DFT results

formula; space group; case; theory; remark; result
diamond cubic Si; Fd-3m; B on Si's site next to interstitial Ni, charge -1, atom: Ni with 1 B at 2.02 Å and 6 Si at 2.37 to 2.48 Å, part of the defect; PBEsol ΔSCF on r2SCAN geometries; "such values missed their lab check, which had only other elements; one k-point can split like atoms by about 0.3 eV"; Ni 2p core-level binding energy shift relative to interstitial Ni in charge state 0 -0.47 eV
gas-phase reaction Al(CH3)2Br → Al(CH3)Br + CH3; -; -; a collision-limit estimate on PBE0-D3(BJ) with Lindemann falloff; not checked against measurements; decadic logarithm of the maximum rate coefficient in s⁻¹ at 300 °C in 100 Pa of N₂ -12.2
SiClI₂(ads) → SiI₂(ads) + Cl(ads) on C54-TiSi₂(131) (Si/Ti termination, a < b < c); -; -; rev-vdW-DF2; "this method missed its lab check; no saddle, and the path may rise further"; peak energy of the proposed reaction pathway with respect to the adsorbed reactant 0.07 eV
gaseous NiMe⁻; -; triplet, anion of: methylnickel; PBE0-D3(BJ)//ωB97X-D3(BJ); "the singlet is spin-contaminated, so the true gap is probably about twice this; a ground state's spin is unsure"; ΔE(triplet → singlet) excluding zero-point energy 0.12 eV
CsCl-type CaCd; -; r2SCAN-relaxed structure; LAK + Boltzmann transport with a constant relaxation time; the same calculation in r2SCAN missed its lab check on Hall coefficients for a constant mean free path; ordinary RH (295 K, B → 0) -0.130 ×10⁻¹⁰ m³/C
clean (111) surface of copper; -; O atom (bonded to 3 Cu of the surface) of reacted HO2 (split into OH (on Cu) and O (on Cu)), adsorbed at an areal density of 1.14/nm²; PBEsol ΔSCF on r2SCAN+rVV10 geometries; "not checked against measurements; other products may be lower"; ΔBE(O 1s) vs. O bonded to 2 H in gas-phase H₂O, after adding the work function Φ of the adsorbate-free surface -5.99 eV
SiGe:B (F-43m, [B] = 1.5×10²¹ cm⁻³, 6.25% of the Ge sublattice); -; long-range-ordered alloy, regularly spaced neutral dopants, constrained to the pristine r2SCAN cell; DFT (r2SCAN); not checked against measurements; "⟨Δa/a⟩ expected on full cell relaxation -1.042 %; linear lattice dilation per unit dopant density -7.11 Å3; computed strain-induced band-gap shift (dopant lattice strain only) -0.048 eV"
CH₂NH* → CHNH* + H* on the Ni/Si-terminated NiSi(010) surface (lattice parameters b < a < c); -; -; harmonic transition-state theory on optB88-vdW//rev-vdW-DF2; the same calculation in rev-vdW-DF2 missed its lab check on barriers; "lg(k_fwd/s⁻¹) at 200 °C 3.5; lg(k_fwd/s⁻¹) at 300 °C 5.3; lg(k_fwd/s⁻¹) at 400 °C 6.6; base-10 logarithm of the per-site reverse rate constant in s⁻¹ at 300 °C and unit coverages 6.6; log10 of the reactive sticking coefficient at 300 °C 0.0"